An In atom (bonded to 5 O; to 4 O without the defect; 3.20 Å from the defect) at interstitial H (charge -1; as a hydroxyl; nearest metals Zn at 2.6 Å, In at 2.7 Å, Ga at 2.7 Å, Zn at 2.8 Å and Ga at 2.9 Å) in a-InGaZnO4 at a low density of 4.75 g/cm³ was studied in DFT-r2SCAN (remark: not checked against measurements; a learned potential made the glass; metals trap two of the electrons, and in HSE06 such forms are almost never as stable as charge +1; includes a lasting rearrangement of the glass; without the cell's charged background, about 0.2 eV higher per unit of positive charge; with the core hole its sign may differ), where its initial-state In 1s binding-energy shift (relative to its element's mean in the defect-free film) equals -0.20 eV and its initial-state In 1s binding-energy shift (relative to the same atom without the defect) equals -0.42 eV.